DFT results

With HSE06, we obtain for the (001) surface of LaCoBC (space group P4/nmm) (7.7 Å film) (remark: doubtful: the cells may be in different spin or electronic states, so their differences needn't come from the stated change) a density of states N(E) averaged over approximately EF ± 0.2 eV of 0.105 states/eV per atom, a spin polarisation in the vicinity of the Fermi level of -15.32 % and a largest on-site spin moment of 1.361 μB. Calculations on Al substituting for Zn (site 2 of 5) in Y2AuZn7 (space group C222) (1 in 21) with PET-OMAD-S (machine-learned potential) yield a substitutional energy of -0.25 eV. Calculations on the neutral Hf vacancy (VHf) (site 3 of 4) in Hf4TiS4Se6 (space group P3m1) (calculated in a cell of 45 atoms) with HSE03+SOC yield a calculated maximum gap around the Fermi energy of 0.225 eV and a calculated gap between the highest occupied and lowest unoccupied levels of 0.225 eV. Calculations on intermetallic FeCo4Pd6Cu (space group Pmm2) with MACE-MPA-0 (machine-learned potential) yield an elastic Debye temperature θD of 389.4 K. Calculations on the (10-11) surface of intermetallic ZrTa2Ir2Ga2 (space group R-3m) (3.7 Å thick layer) with GGA-PBEsol yield a work function of 4.69 eV. With HSE06+D3(BJ), we obtain for the manganese cobalt oxide Mn2CoO6 (space group C2/m) (remark: not the ground state) a calculated Eg of 2.58 eV. With rev-vdW-DF2, we obtain for Co on a lattice site (CoC) (site 1 of 2) in graphite (C) (space group P63/mmc) (3.57% Co doping) (remark: doubtful) a total spin moment per cell of 0.243 μB and a largest on-site spin moment of 0.070 μB. With LDA (VWN), we obtain for Sn substituting for V in V2NAs (space group P63/mmc) (1 in 16) a density of states N(E) averaged over approximately EF ± 0.4 eV of 0.801 states/eV per atom.